When Hf3Zr2TiN6 in P2/m is calculated with GGA-PBEsol, the formation energy is -2.0 eV/atom. When MgZnSnSe4 in Aem2 is calculated with PET-MAD-S 1.6 (machine-learned potential), the formation energy is -0.8 eV/atom. We ran PET-OMat-S (machine-learned potential) on NbS2 (niobium disulfide) in P63/mmc (remark: doubtful: it includes the strain energy of another functional's geometry) and found that its formation energy is -1.0 eV/atom. When NbS2 (phase not stated) is measured, the formation enthalpy is -356 kJ/mol, or -1.23 eV/atom (298.15 K). When a two-dimensional crystal of BiSbSTe2 is calculated with r²SCAN, the formation energy is -0.2 eV/atom.